When antifluorite Mg2Sn(111) (No. 225) (15.7 Å thick) is calculated with revPBE (remark: doubtful: it includes the strain energy of another functional's geometry), the surface energy γ is 0.42 J m-2.

When the (010) surface of CdP2 (Pna21) (5.5 Å film) is calculated with DFT-r2SCAN, the surface energy γ is 0.75 J m-2.

We ran DFT-PBEsol on rocksalt HfN(001) (No. 225) (9.0 Å thick) and found that its surface energy γ is 1.79 J m-2.

When ordered Sn0.5Ge0.5S(010) (No. 8) (4.0 Å thick) is calculated with DFT-PBE, the surface energy γ is 0.09 J m-2.